DFT results

CsRbTc$_{2}$O$_{8}$ (R$\bar{3}$m, No. 166) | r²SCAN | electron mass (in the ab plane) 6.9 m_e | electron mass (along c) 4.5 m_e
Li2HfTiIr2Ge2 (P-4m2) | r²SCAN | electron mass (in the ab plane) 1.1 m_e | electron mass (along c) 0.61 m_e
C9H10Cl2CuN2 (P-1) | r2SCAN+rVV10 | electron mass (at 19° from [01−1]) 41 m_e
Na$_{2}$CeNpTe$_{4}$ (P2/m, No. 10) | r2SCAN+rVV10 | electron mass (at 13° from the normal to the bc plane) 0.97 m_e | electron mass (at 13° from c) 1.3 m_e | electron mass (along b) 1.4 m_e
Eu2Fe(BO3)2 (C2/m) | r2SCAN+U | electron mass (at 12° from the normal to the ab plane) 0.95 m_e | electron mass (along b) 1.4 m_e | electron mass (at 12° from a) 1.5 m_e
Sr$_{2}$P$_{2}$O$_{7}$ (strontium pyrophosphate) (C2/m, No. 12) | r²SCAN | electron mass (at 12° from [10−1]) 0.48 m_e | electron mass (along b) 0.53 m_e | electron mass (at 11° from [101]) 0.55 m_e
Na2Co2(C2O4)3·2H2O (P21/c) | r2SCAN+U+rVV10 | electron mass (at 7° from c) 17 m_e | electron mass (along b) 20 m_e | electron mass (at 7° from the normal to the bc plane) 21 m_e
C$_{20}$H$_{18}$S$_{2}$ (Cmc2$_{1}$, No. 36) | r2SCAN+rVV10 | electron mass (along c) 3.0 m_e | electron mass (along b) 3.6 m_e | electron mass (along a) 5.5 m_e